compound	space group	system	functional	result
Nb₃Ti₅CN₇	Cm	Bi_Ti (site 3 of 4), 1 in 10	r2SCAN	unit-cell parameter a 6.184 Å; cell parameter along the b axis 8.740 Å; c 6.206 Å; avg. dopant–NN distance (6 neighbors) 2.326 Å; ΔV_atom/V_atom 4.258 %
BiIn₅Mg₂	Pbam	(100) slab, 16.9 Å film	PBEsol	mean distance to the closest neighbouring atom 3.083 Å; slab thickness d between the centres of the outermost atoms 15.42 Å; minimum nearest-neighbour distance 2.965 Å